Computed values

r²SCAN+rVV10 run on Bi6GeSe10 (R-3m) finished: Ge 4s electron count per atom (filled states) = 1.9, occupied Ge 4s band center relative to the valence band maximum = -6.76 eV, Ge 4p electron count per atom (filled states) = 1.9, Bi 6s electron count per atom (filled states) = 2.0, occupied Bi 6s band center relative to the valence band maximum = -10.52 eV, Bi 6p electron count per atom (filled states) = 2.3
r²SCAN+U run on MnUF6·3H2O (C2/c) finished: Mn spin moment magnitude (with SOC) = 4.23 μ_B, U spin moment magnitude (with SOC) = 1.61 μ_B, net spin magnetisation including spin-orbit coupling = 6.90 μB per formula unit
r²SCAN run on Mg3PdSn (Pmma) finished: volume per atom = 21 Å³/atom
r²SCAN+rVV10 run on RbAgAl2Br8 (P-3) finished: EFG V_zz (Rb) = 0.23 ×10²¹ V/m², asymmetry parameter of the electric field gradient at Rb = 0.00, abs(C_Q) for Rb = 0.730 MHz, highest-frequency Rb NQR line = 0.365 MHz, EFG V_zz (Ag) = -0.93 ×10²¹ V/m², asymmetry parameter of the electric field gradient at Ag = 0.00
r²SCAN run on IrAsTe (P213) finished: slope of E_g versus pressure = -15.1 meV/GPa, calculated slope of E_g versus the natural logarithm of volume = 2.29 eV, inverse volume compressibility = 152 GPa
r²SCAN run on AgAsS2 (P21) finished: EFG V_zz (Ag) = 8.69 ×10²¹ V/m², asymmetry parameter of the electric field gradient at Ag = 0.92, EFG V_zz (As) = -17.9 ×10²¹ V/m², asymmetry parameter of the electric field gradient at As = 0.41, abs(C_Q) for As = 135 MHz, highest-frequency As NQR line = 69.2 MHz
r²SCAN run on La8Ir3Au3N (R-3m) finished: calculated band gap = 0.0 eV
r²SCAN run on K4SnSb2F14 (P-1) finished: E above hull = 0.0 meV per atom, E_coh = 4.00 eV/atom, density ρ = 3.82 g/cc, E_form (SOC) = -2.850 eV/atom